Relaxed structures from a DFT study of an O vacancy near the interface of HfO2 on In-terminated InP(001)

They can include metastable forms and reference structures, such as a clean host or a free molecule. Learned potentials proposed many of the starting structures, and made any amorphous part.

A reaction's end (H3Hf40In48O90P40, charge +1), relaxed in r2SCAN:
221
Lattice="11.8136 0 0 0 11.8136 0 -0.8021 0.7051 27.9106" pbc="T T T"
O 1.272 1.652 0.176
In 9.16 5.606 0.159
In 11.688 8.814 0.251
In 5.297 9.313 0.301
In 8.846 0.202 0.631
H 9.809 10.525 0.556
In 11.584 3.172 0.787
In 2.719 0.165 1.117
P 7.151 4.55 1.455
P 10.033 7.504 1.63
P 4.001 7.581 1.598
P 1.35 4.91 1.661
P 6.972 10.611 1.725
P 4.293 1.962 1.801
P 1.038 10.398 1.954
P 10.026 1.797 2.157
In 5.652 6.123 2.966
In 8.492 9.065 3.085
In 2.679 3.401 3.225
In 11.563 6.148 3.218
In 5.615 0.274 3.284
In 8.416 3.309 3.345
In 2.668 8.977 3.312
In 11.506 0.198 3.443
P 7.055 7.574 4.578
P 1.264 1.777 4.676
P 10.016 4.739 4.713
P 4.226 4.783 4.665
P 9.951 10.475 4.698
P 4.106 10.582 4.703
P 7.044 1.739 4.787
P 1.149 7.598 4.779
In 11.499 3.195 6.136
In 5.621 9.075 6.117
In 8.559 0.217 6.18
In 2.658 0.273 6.199
In 5.572 3.255 6.211
In 2.699 6.165 6.196
In 8.533 6.2 6.181
In 11.484 9.103 6.215
P 10.057 1.69 7.632
P 1.154 4.694 7.595
P 7.087 10.543 7.621
P 4.101 1.775 7.668
P 7.075 4.708 7.675
P 10.009 7.644 7.678
P 4.142 7.665 7.664
P 1.144 10.624 7.654
In 5.622 0.256 9.039
In 2.573 3.242 9.112
In 8.571 3.183 9.09
In 11.518 6.161 9.11
In 2.631 9.144 9.117
In 11.493 0.24 9.199
In 5.601 6.188 9.166
In 8.576 9.138 9.165
P 7.11 1.665 10.546
P 4.133 10.656 10.53
P 1.123 1.8 10.636
P 10.066 4.644 10.551
P 4.016 4.741 10.579
P 1.123 7.691 10.592
P 7.116 7.655 10.621
P 10.054 10.551 10.712
In 5.535 3.158 11.862
In 2.65 0.308 11.994
In 8.604 6.095 12.026
In 5.636 9.218 11.989
In 2.578 6.262 12.097
In 8.581 12.08 12.142
In -0.347 3.25 12.175
In -0.326 9.029 12.255
P 6.974 4.621 13.277
P 4.179 1.714 13.515
P 4.126 7.835 13.456
P 1.269 10.661 13.515
P 1.054 4.863 13.635
P 7.079 10.568 13.613
P 9.877 1.87 13.653
P 10.024 7.409 13.687
In 2.932 3.554 14.638
In 5.695 6.275 14.638
In 11.3 11.951 14.756
In 8.437 8.917 15.011
In 2.904 9.411 15.028
In 5.72 12.16 15.051
In 8.154 3.361 15.151
O 10.246 10.167 15.249
O 4.127 5.167 15.532
In -0.393 6.152 15.523
O 7.134 7.219 15.873
O 6.943 1.684 16.034
O 4.342 10.677 16.023
H 1.994 8.563 16.235
H 8.851 1.375 16.731
O 2.431 3.284 16.67
O -0.236 11.867 16.828
O 10.753 4.649 16.873
O 11.258 7.8 16.957
O 1.149 5.786 17.054
Hf 10.752 9.851 17.126
O 8.62 9.113 17.199
Hf 3.19 5.194 17.304
O 9.045 1.786 17.589
O 4.854 1.194 17.728
Hf 9.002 4.208 17.785
O 6.711 11.307 17.779
O 3.181 7.145 17.901
Hf 7.342 7.443 17.877
Hf 4.731 10.897 17.949
Hf 6.834 1.602 18.206
Hf 3.048 2.042 18.227
O 7.11 3.725 18.193
O 5.802 8.798 18.204
O 0.759 9.498 18.221
O 0.812 2.267 18.316
O 4.304 3.864 18.293
Hf 1.008 7.487 18.319
Hf 0.294 4.164 18.424
O 9.791 11.11 18.395
Hf 10.948 1.079 18.522
O 2.824 11.767 18.478
O 8.755 5.98 18.673
O 5.849 6.303 18.738
Hf 8.042 10.298 19.006
O 10.253 3.349 19.075
O 2.019 4.94 19.129
Hf 4.407 7.71 19.401
O 8.271 8.217 19.532
Hf 5.715 4.429 19.63
O 3.985 9.771 19.559
Hf 1.858 10.365 19.712
O 0.366 11.724 19.661
O 7.674 0.54 19.86
O 6.011 2.477 19.962
O -0.377 7.134 19.953
O 2.159 8.13 19.998
O 3.072 2.513 20.148
O 10.375 1.357 20.596
O 0.225 4.155 20.56
O 4.073 5.474 20.601
Hf 9.458 6.95 20.578
O 6.733 9.92 20.646
O 9.499 10.092 20.632
O 4.955 12.076 20.763
Hf 2.204 4.318 21.101
Hf 10.262 3.28 21.291
Hf 10.958 11.381 21.334
O 9.271 5.122 21.432
O 4.87 7.946 21.411
O 0.556 9.821 21.394
Hf 6.709 1.358 21.465
O 6.45 4.922 21.536
Hf 4.905 10.203 21.482
O 2.811 11.058 21.537
Hf 0.994 7.76 21.735
Hf 3.336 1.26 21.766
O 8.224 2.714 21.972
Hf 8.178 9.892 22.086
O 1.879 2.683 22.254
O 8.456 7.864 22.269
O 1.809 5.925 22.379
Hf 4.979 6.092 22.381
O 4.95 2.086 22.563
O 6.712 11.4 22.679
O 0.452 12.2 22.652
O 9.588 11.215 22.85
O -0.547 7.618 22.88
O 2.266 8.693 23.05
O 11.135 3.285 23.07
Hf 7.85 4.469 23.126
O 3.92 4.513 23.206
Hf 1.642 10.643 23.305
O 4.587 10.13 23.469
O 2.742 0.768 23.768
O 6.562 6.043 23.816
Hf 0.702 2.046 23.877
O 9.12 5.831 24.125
O 4.043 6.779 24.159
O 8.05 9.694 24.156
O 6.568 3.204 24.286
O -0.089 9.941 24.261
Hf 4.6 2.968 24.434
Hf 2.237 5.606 24.434
Hf 8.08 7.617 24.419
O 8.952 3.352 24.619
Hf 6.254 10.77 24.647
O 10.808 0.835 24.73
O 2.133 3.525 24.656
O 0.163 5.833 24.791
O 6.04 8.425 24.762
Hf 9.86 10.721 24.8
Hf -0.113 7.966 24.89
Hf 3.71 8.756 24.862
O 5.285 0.833 24.984
Hf 10.389 4.622 25.204
O 2.431 10.34 25.166
O 1.958 7.539 25.326
O 9.781 8.433 25.341
O 7.962 11.854 25.348
Hf 7.776 2.019 25.585
O -0.117 3.143 25.747
Hf 5.528 6.511 25.714
Hf 3.418 12.054 25.784
O 1.416 1.155 25.937
O 5.009 4.575 25.946
O 4.812 10.35 26.121
O 7.446 6.803 26.291
O 3.707 2.354 26.36
Hf -0.639 1.132 26.62
Hf 1.826 3.201 26.639
O 2.217 5.164 26.66
O 4.22 7.69 26.655
O 10.644 10.998 26.713
O 9.359 1.91 26.935
O 0.162 8.171 27.035
O 9.824 5.041 27.12
O 6.744 2.243 27.275
In 1.939 7.099 27.543
In 5.141 3.466 27.81
O 3.172 11.625 27.759

A reaction's end (H3Hf40In48O90P40, charge +1), relaxed in r2SCAN:
221
Lattice="11.8136 0 0 0 11.8136 0 -0.8021 0.7051 27.9106" pbc="T T T"
In 9.201 5.578 0.122
O 1.289 1.612 0.208
In 5.297 9.209 0.243
In 11.641 8.829 0.262
In 8.847 0.164 0.617
H 9.823 10.482 0.557
In 11.56 3.132 0.734
In 2.739 0.113 1.105
P 7.18 4.54 1.446
P 3.993 7.534 1.605
P 10.03 7.465 1.634
P 1.321 4.856 1.668
P 6.967 10.546 1.677
P 4.298 1.932 1.784
P 1.051 10.365 1.961
P 10.031 1.756 2.145
In 5.658 6.083 2.956
In 8.485 9.029 3.067
In 5.627 0.223 3.241
In 2.682 3.354 3.211
In 11.555 6.113 3.219
In 8.425 3.27 3.327
In 2.67 8.935 3.312
In 11.515 0.167 3.432
P 7.057 7.537 4.571
P 1.269 1.741 4.673
P 4.23 4.739 4.653
P 10.019 4.693 4.712
P 9.956 10.436 4.68
P 4.118 10.545 4.687
P 7.048 1.691 4.757
P 1.153 7.555 4.776
In 11.511 3.159 6.131
In 5.626 9.037 6.105
In 2.668 0.231 6.181
In 8.563 0.177 6.156
In 5.583 3.207 6.185
In 2.708 6.123 6.184
In 8.534 6.157 6.167
In 11.487 9.065 6.199
P 10.062 1.646 7.615
P 4.117 1.73 7.649
P 1.171 4.654 7.593
P 7.097 10.502 7.607
P 1.157 10.579 7.64
P 7.078 4.663 7.662
P 4.15 7.623 7.655
P 10.019 7.597 7.66
In 5.628 12.023 9.021
In 8.585 3.145 9.069
In 2.61 3.207 9.096
In 11.531 6.125 9.098
In 2.64 9.099 9.107
In 8.584 9.084 9.139
In 5.605 6.142 9.154
In 11.499 12.009 9.173
P 7.112 1.631 10.523
P 10.071 4.612 10.536
P 4.149 10.608 10.524
P 1.147 1.755 10.593
P 4.037 4.7 10.593
P 1.142 7.643 10.592
P 7.123 7.61 10.607
P 10.073 10.485 10.684
In 5.581 3.137 11.875
In 8.596 6.047 12.018
In 5.636 9.152 11.982
In 2.652 12.079 11.965
In -0.286 3.233 12.117
In 2.593 6.222 12.112
In 8.581 12.015 12.066
In -0.31 8.979 12.25
P 7.035 4.55 13.33
P 4.167 1.691 13.489
P 9.959 1.763 13.524
P 4.162 7.771 13.487
P 1.298 10.61 13.496
P 1.048 4.832 13.646
P 7.12 10.505 13.592
P 10.032 7.357 13.675
In 2.927 3.531 14.651
In 5.725 6.196 14.684
In 11.325 11.888 14.74
In 5.63 11.998 14.941
In 8.459 8.85 15.02
In 2.897 9.346 15.034
In 8.515 3.305 15.059
O 10.28 10.102 15.231
O 4.137 5.123 15.578
In -0.435 6.13 15.564
O 6.741 1.774 15.923
H 6.092 2.495 15.936
O 7.158 7.162 15.899
O 4.316 10.661 16.043
H 1.936 8.531 16.213
O 2.474 3.235 16.668
O -0.241 11.853 16.804
O 10.659 4.731 16.978
O 11.236 7.78 16.98
O 1.125 5.759 17.051
Hf 10.737 9.834 17.127
O 8.609 9.089 17.173
Hf 3.143 5.191 17.336
O 6.723 11.371 17.735
O 4.861 1.251 17.789
Hf 8.917 4.123 17.825
O 8.977 1.986 17.855
O 3.156 7.164 17.885
Hf 7.333 7.437 17.905
O 6.945 3.77 18.004
Hf 4.725 10.972 17.967
Hf 3.027 2.041 18.238
O 5.841 8.848 18.237
O 0.743 9.481 18.218
Hf 6.955 1.603 18.29
O 0.659 2.373 18.303
Hf 0.995 7.465 18.337
O 9.718 11.134 18.311
Hf 10.845 1.083 18.441
O 4.224 3.887 18.381
O 2.794 11.785 18.451
Hf 0.193 4.257 18.56
O 5.776 6.341 18.705
O 8.572 5.92 18.805
Hf 8.004 10.293 18.991
O 1.953 5.065 19.188
O 10.165 3.728 19.311
Hf 4.378 7.752 19.393
O 8.323 8.244 19.51
O 3.97 9.811 19.54
Hf 5.72 4.473 19.601
O 0.31 11.722 19.6
Hf 1.82 10.384 19.703
O 7.651 12.303 19.917
O 6.147 2.54 19.978
O -0.407 7.074 19.951
O 2.141 8.155 20.002
O 3.011 2.507 20.163
O 10.385 1.433 20.553
O 4.083 5.493 20.611
Hf 9.417 6.883 20.554
O 6.727 9.898 20.65
O 9.488 10.186 20.586
O 0.28 4.124 20.695
O 4.957 12.111 20.757
Hf 2.241 4.349 21.149
Hf 10.962 11.452 21.312
Hf 10.277 3.31 21.373
O 4.842 7.974 21.399
O 0.54 9.855 21.395
Hf 6.714 1.382 21.515
O 6.463 4.967 21.522
Hf 4.906 10.228 21.476
O 2.805 11.076 21.526
O 9.268 5.127 21.567
Hf 3.33 1.275 21.777
Hf 0.992 7.778 21.759
O 8.235 2.705 22.036
Hf 8.202 9.908 22.056
O 8.475 7.877 22.245
O 1.935 2.724 22.328
O 1.835 5.965 22.415
Hf 4.987 6.123 22.379
O 4.955 2.112 22.56
O 0.474 12.258 22.632
O 6.717 11.4 22.667
O 9.611 11.241 22.838
O -0.526 7.64 22.92
Hf 7.845 4.499 23.15
O 2.248 8.712 23.072
O -0.646 3.372 23.201
O 3.933 4.547 23.209
Hf 1.64 10.671 23.305
O 4.586 10.147 23.458
O 2.759 0.773 23.78
O 6.57 6.073 23.818
Hf 0.746 2.069 23.922
O 8.085 9.717 24.126
O 9.129 5.851 24.162
O 4.06 6.817 24.176
O 6.553 3.23 24.309
O -0.071 9.971 24.268
Hf 4.591 2.993 24.441
Hf 8.111 7.644 24.409
Hf 2.264 5.635 24.477
O 8.936 3.363 24.637
Hf 6.28 10.769 24.629
O 10.848 0.857 24.733
O 2.179 3.551 24.711
O 6.082 8.464 24.739
O 0.203 5.866 24.811
Hf 9.877 10.74 24.788
Hf -0.086 7.996 24.913
Hf 3.719 8.789 24.872
O 5.313 0.851 24.977
Hf 10.442 4.598 25.131
O 2.439 10.364 25.166
O 9.8 8.474 25.339
O 7.976 11.861 25.342
O 1.988 7.565 25.394
Hf 7.764 2.025 25.586
Hf 5.554 6.551 25.716
O -0.078 3.159 25.815
Hf 3.453 12.065 25.789
O 1.448 1.172 25.95
O 4.997 4.62 25.955
O 4.832 10.373 26.093
O 7.467 6.843 26.288
O 3.74 2.357 26.38
Hf -0.622 1.134 26.63
Hf 1.855 3.204 26.695
O 2.226 5.173 26.707
O 4.309 7.783 26.673
O 10.662 11.004 26.708
O 9.366 1.889 26.938
O 9.844 5.016 27.08
O 0.122 8.17 27.062
O 6.756 2.243 27.289
In 1.848 7.07 27.609
In 5.159 3.482 27.807
O 3.197 11.578 27.753

A reaction's end (H3Hf40In48O90P40, charge +1), relaxed in r2SCAN:
221
Lattice="11.8136 0 0 0 11.8136 0 -0.8021 0.7051 27.9106" pbc="T T T"
In 9.187 5.562 0.109
O 1.29 1.591 0.206
In 11.615 8.815 0.24
In 5.296 9.176 0.215
H 9.771 10.447 0.465
In 8.818 0.133 0.612
In 11.541 3.105 0.728
In 2.735 0.082 1.102
P 7.168 4.519 1.437
P 10.013 7.447 1.625
P 3.975 7.514 1.59
P 1.297 4.829 1.667
P 6.945 10.513 1.678
P 4.285 1.912 1.771
P 1.031 10.341 1.945
P 10.013 1.719 2.134
In 5.626 6.051 2.956
In 8.458 8.995 3.075
In 5.603 0.193 3.243
In 2.657 3.319 3.211
In 11.527 6.085 3.22
In 8.405 3.232 3.322
In 2.643 8.903 3.306
In 11.494 0.134 3.434
P 7.025 7.503 4.573
P 1.242 1.709 4.677
P 4.2 4.706 4.654
P 9.991 4.661 4.709
P 9.93 10.408 4.68
P 4.089 10.514 4.683
P 7.025 1.659 4.758
P 1.125 7.525 4.775
In 11.481 3.127 6.14
In 5.592 9.005 6.114
In 2.638 0.194 6.19
In 5.552 3.17 6.19
In 2.673 6.087 6.19
In 8.496 6.114 6.173
In 11.454 9.033 6.205
In 8.536 11.955 6.171
P 10.032 1.618 7.628
P 1.139 4.618 7.608
P 1.125 10.541 7.647
P 7.065 10.466 7.619
P 4.085 1.695 7.656
P 7.037 4.627 7.671
P 4.113 7.588 7.659
P 9.982 7.56 7.658
In 5.595 11.99 9.04
In 8.54 3.106 9.088
In 2.584 3.171 9.117
In 11.487 6.093 9.107
In 2.599 9.056 9.124
In 5.555 6.101 9.169
In 8.54 9.029 9.155
In 11.48 11.983 9.185
P 7.061 1.606 10.545
P 10.016 4.595 10.544
P 4.11 10.564 10.532
P 1.133 1.718 10.622
P 3.995 4.666 10.63
P 1.109 7.589 10.613
P 7.069 7.558 10.626
P 10.045 10.446 10.666
In 5.545 3.118 11.934
In 5.571 9.093 12.004
In 2.662 12.053 12.005
In -0.337 3.21 12.106
In 8.517 5.985 12.061
In 8.534 11.949 12.059
In 2.53 6.163 12.169
In -0.347 8.954 12.24
P 7.016 4.472 13.43
P 9.898 1.751 13.462
P 4.107 7.709 13.541
P 1.286 10.56 13.504
P 4.166 1.651 13.559
P 9.968 7.358 13.647
P 7.03 10.489 13.562
P 0.981 4.754 13.718
In 11.32 11.934 14.641
In 2.876 3.446 14.722
In 5.655 6.103 14.738
In 8.4 8.876 14.965
In 5.791 12.129 15.047
In 2.951 9.397 15.053
O 10.182 10.219 15.135
In 8.457 3.119 15.169
In 11.29 6.154 15.531
O 3.995 5.07 15.615
O 7.106 7.153 15.894
O 7.144 1.535 15.987
O 4.402 10.652 16.031
H 2.064 8.772 16.422
O -0.43 7.977 16.711
O -0.235 11.924 16.734
O 2.421 3.075 16.796
Hf 10.694 9.911 16.999
O 1.046 5.766 17.102
O 8.62 9.096 17.121
O 10.365 5.304 17.209
H 0.909 2.843 17.297
Hf 3.106 5.172 17.423
O 5.013 1.188 17.648
O 6.765 11.274 17.748
O 6.929 3.73 17.818
O 0.145 2.831 17.939
Hf 8.867 4.162 17.858
O 3.072 7.159 17.862
Hf 7.212 7.439 17.872
Hf 4.79 10.886 17.949
O 9.082 2.103 17.968
Hf 7.054 1.568 18.112
Hf 1.019 7.651 18.142
O 5.795 8.832 18.238
Hf 3.371 2.052 18.271
O 0.612 9.624 18.277
O 9.727 11.194 18.267
Hf 10.854 1.093 18.383
O 4.341 3.897 18.362
O 5.557 6.342 18.458
O 2.897 11.823 18.456
Hf -0.027 4.783 18.803
Hf 8.064 10.265 18.965
O 8.03 5.752 19.081
O 1.977 4.878 19.189
Hf 4.292 7.695 19.419
O 8.404 8.175 19.395
O 10.016 4.034 19.486
Hf 5.943 4.564 19.497
O 3.948 9.781 19.538
O -0.473 6.799 19.624
O 0.417 11.915 19.599
Hf 1.843 10.469 19.68
O 6.219 2.578 19.869
O 2.067 8.167 19.937
O 7.697 12.28 19.865
O 3.057 2.506 20.177
O 10.398 1.501 20.511
O 4.12 5.604 20.524
Hf 9.311 6.774 20.53
O 9.542 10.18 20.547
O 6.776 9.845 20.602
O 4.973 12.116 20.68
O 0.267 4.183 20.802
Hf 2.269 4.323 21.149
Hf 10.98 11.502 21.268
Hf 6.741 1.389 21.391
Hf 10.246 3.316 21.425
O 4.843 8.002 21.396
O 0.561 9.91 21.356
Hf 4.955 10.234 21.444
O 6.463 4.974 21.508
O 2.829 11.092 21.518
O 9.244 5.137 21.715
Hf 3.365 1.276 21.774
Hf 1.101 7.826 21.773
O 8.224 2.703 22.043
Hf 8.241 9.909 22.016
O 8.483 7.856 22.178
O 1.938 2.704 22.317
Hf 4.977 6.118 22.345
O 1.897 6 22.388
O 4.994 2.097 22.541
O 6.716 11.375 22.591
O 0.468 12.275 22.626
O 9.639 11.26 22.794
O -0.469 7.651 22.851
O 2.297 8.748 23.046
O 3.93 4.528 23.14
O -0.646 3.378 23.245
Hf 7.823 4.502 23.184
Hf 1.648 10.71 23.291
O 4.595 10.162 23.424
O 2.769 0.783 23.775
O 6.561 6.088 23.804
Hf 0.756 2.077 23.931
O 8.1 9.72 24.072
O 9.111 5.866 24.221
O 4.061 6.814 24.161
O -0.055 9.966 24.24
O 6.538 3.249 24.348
Hf 4.587 2.977 24.416
Hf 8.096 7.651 24.401
Hf 2.265 5.64 24.472
O 8.93 3.362 24.635
Hf 6.286 10.775 24.579
O 10.862 0.859 24.725
O 2.194 3.555 24.706
O 6.084 8.48 24.709
O 0.202 5.867 24.776
Hf 3.735 8.802 24.85
Hf 9.892 10.751 24.754
Hf -0.096 7.988 24.884
O 5.321 0.855 24.952
Hf 10.445 4.59 25.123
O 2.45 10.372 25.143
O 9.799 8.489 25.299
O 7.987 11.862 25.288
O 1.984 7.577 25.36
Hf 7.762 2.016 25.58
Hf 5.543 6.551 25.703
O -0.067 3.164 25.83
Hf 3.467 12.064 25.787
O 1.454 1.177 25.938
O 4.963 4.633 25.942
O 4.847 10.383 26.064
O 7.451 6.871 26.282
O 3.747 2.351 26.369
Hf -0.621 1.127 26.63
Hf 1.859 3.2 26.701
O 2.204 5.179 26.692
O 4.317 7.808 26.651
O 10.667 10.994 26.681
O 9.366 1.876 26.924
O 0.096 8.154 27.03
O 9.834 4.999 27.076
O 6.747 2.217 27.283
In 1.808 7.059 27.61
O 3.195 11.556 27.739
In 5.157 3.473 27.793

A reaction's end (H3Hf40In48O90P40, charge +1), relaxed in r2SCAN:
221
Lattice="11.8136 0 0 0 11.8136 0 -0.8021 0.7051 27.9106" pbc="T T T"
In 9.212 5.587 0.124
O 1.313 1.609 0.172
In 5.269 9.221 0.228
In 11.557 8.966 0.292
H 9.799 10.488 0.465
In 8.807 0.178 0.618
In 11.51 3.11 0.632
In 2.738 0.135 1.114
P 7.19 4.537 1.443
P 3.994 7.545 1.624
P 10.03 7.477 1.631
P 1.261 4.818 1.661
P 6.956 10.531 1.665
P 4.314 1.937 1.78
P 1.052 10.392 1.986
P 10.032 1.75 2.131
In 5.659 6.073 2.961
In 8.468 9.014 3.078
In 5.628 0.214 3.244
In 2.677 3.344 3.203
In 11.534 6.111 3.227
In 8.421 3.251 3.326
In 2.654 8.924 3.327
In 11.503 0.175 3.452
P 4.224 4.723 4.645
P 7.051 7.518 4.577
P 1.27 1.736 4.675
P 10.014 4.67 4.707
P 9.946 10.423 4.676
P 4.118 10.53 4.68
P 7.055 1.665 4.758
P 1.145 7.532 4.779
In 11.506 3.14 6.143
In 5.613 9.014 6.116
In 2.663 0.207 6.181
In 5.574 3.175 6.178
In 2.698 6.093 6.192
In 8.521 6.118 6.17
In 11.469 9.04 6.2
In 8.555 11.957 6.178
P 10.065 1.613 7.619
P 4.117 1.695 7.643
P 1.172 4.618 7.604
P 10.012 7.551 7.648
P 1.155 10.541 7.626
P 7.091 10.46 7.621
P 7.071 4.615 7.657
P 4.145 7.587 7.655
In 5.618 11.986 9.034
In 8.573 3.092 9.083
In 2.619 3.165 9.106
In 11.513 6.081 9.102
In 8.566 9.006 9.146
In 2.625 9.056 9.111
In 5.591 6.086 9.153
In 11.509 11.968 9.174
P 7.098 1.585 10.534
P 10.058 4.567 10.539
P 4.135 10.558 10.52
P 1.17 1.701 10.595
P 4.042 4.647 10.611
P 7.114 7.517 10.614
P 1.139 7.58 10.589
P 10.086 10.409 10.639
In 5.592 3.103 11.927
In 5.606 9.065 11.959
In 8.562 11.893 12.024
In 2.681 12.043 12
In -0.281 3.181 12.097
In 8.565 5.947 12.068
In 2.568 6.149 12.126
In -0.322 8.915 12.235
P 9.972 1.656 13.414
P 7.074 4.424 13.444
P 4.196 1.643 13.538
P 4.133 7.7 13.492
P 7.089 10.405 13.527
P 1.31 10.53 13.48
P 1.049 4.738 13.677
P 10.015 7.31 13.659
In 2.948 3.474 14.723
In 5.701 6.118 14.668
In 11.323 11.825 14.671
In 8.424 8.795 15.005
In 2.971 9.361 15.033
In 5.8 12.033 14.954
In 8.544 2.948 15.131
O 10.165 10.132 15.197
In -0.425 6.096 15.524
O 4.139 5.061 15.632
O 7.123 7.119 15.883
O 7.167 1.351 15.982
O 4.451 10.617 16.006
H 2.074 8.799 16.388
O 2.589 3.16 16.748
H 6.227 3.52 16.74
O -0.449 7.874 16.763
O -0.277 11.813 16.758
O 10.426 5.07 17.11
O 1.105 5.697 17.074
Hf 10.696 9.828 17.072
O 8.61 8.975 17.194
O 6.79 3.501 17.52
Hf 3.256 5.176 17.461
O 5.008 1.138 17.758
Hf 8.861 4.089 17.795
O 6.775 11.144 17.849
O 3.021 7.191 17.886
Hf 7.193 7.302 17.885
Hf 4.769 10.869 17.94
O 9.064 2.022 17.979
Hf 7.105 1.359 18.122
O 0.307 2.622 18.138
Hf 3.262 2.014 18.23
Hf 0.97 7.52 18.222
O 5.362 6.231 18.32
O 5.823 8.712 18.321
O 0.625 9.532 18.297
Hf 10.915 1.073 18.393
O 4.368 3.794 18.44
O 9.739 11.055 18.395
O 2.853 11.763 18.392
Hf 0.07 4.492 18.651
O 7.717 5.468 18.762
Hf 8.089 10.059 19.031
O 2.03 4.887 19.173
O 9.998 4.023 19.424
Hf 4.267 7.677 19.42
Hf 5.917 4.573 19.516
O 8.413 7.926 19.467
O 3.968 9.783 19.531
O 0.402 11.841 19.623
O -0.3 6.824 19.697
Hf 1.844 10.42 19.659
O 6.494 2.623 19.8
O 2.12 8.169 20.005
O 7.728 12.163 19.98
O 2.998 2.451 20.153
O 10.393 1.48 20.531
O 4.159 5.605 20.536
O 0.28 4.116 20.735
O 6.759 9.778 20.654
O 9.55 9.948 20.664
O 4.989 12.141 20.7
Hf 9.604 7.047 20.938
Hf 2.251 4.317 21.118
Hf 10.939 11.456 21.248
Hf 6.773 1.412 21.382
Hf 10.235 3.343 21.35
O 4.773 8.019 21.428
O 0.581 9.892 21.366
O 6.454 4.985 21.524
Hf 4.937 10.225 21.46
O 2.839 11.053 21.509
O 9.253 5.211 21.658
Hf 0.991 7.753 21.666
Hf 3.377 1.269 21.758
O 8.243 2.746 22.067
Hf 8.168 9.979 22.098
O 1.959 2.709 22.318
O 10.968 7.62 22.253
O 1.848 5.977 22.36
Hf 4.99 6.161 22.369
O 8.315 7.952 22.357
O 4.986 2.169 22.506
O 6.62 11.377 22.632
O 0.422 12.262 22.608
O 9.551 11.375 22.767
O -0.639 3.478 23.21
O 3.939 4.599 23.191
Hf 7.837 4.564 23.156
Hf 1.62 10.695 23.234
O 1.865 8.58 23.297
O 4.493 10.102 23.438
O 2.725 0.744 23.727
O 6.544 6.108 23.833
Hf 0.726 2.116 23.867
O 9.111 5.943 24.162
O 4.042 6.894 24.179
O 8.1 9.822 24.174
O -0.153 10.058 24.158
Hf 4.61 3.022 24.404
O 6.56 3.265 24.352
Hf 2.265 5.723 24.465
Hf 8.133 7.732 24.467
Hf 6.234 10.831 24.61
O 10.776 0.967 24.694
O 8.962 3.487 24.653
O 2.133 3.644 24.667
O 0.194 6.146 24.661
Hf 9.858 10.858 24.729
O 6.106 8.544 24.753
O 5.212 0.865 24.902
Hf 10.491 4.729 25.04
Hf 3.726 8.829 24.966
Hf 0.112 8.225 25.061
O 2.357 10.365 25.151
O 9.896 8.492 25.256
O 7.924 11.973 25.306
Hf 7.829 2.125 25.601
O 2.082 7.576 25.613
Hf 5.575 6.585 25.713
Hf 3.387 12.095 25.746
O 1.401 1.235 25.843
O -0.103 3.259 25.823
O 4.964 4.669 25.963
O 4.779 10.431 26.072
O 3.709 2.387 26.33
O 7.47 6.88 26.308
Hf -0.616 1.196 26.59
O 10.675 11.067 26.645
Hf 1.839 3.251 26.651
O 2.151 5.208 26.697
O 4.437 7.872 26.719
O 9.395 1.972 26.976
O 9.88 5.098 27.026
O 0.162 8.359 27.086
O 6.749 2.266 27.274
In 1.772 7.043 27.743
O 3.14 11.593 27.716
In 5.146 3.505 27.79
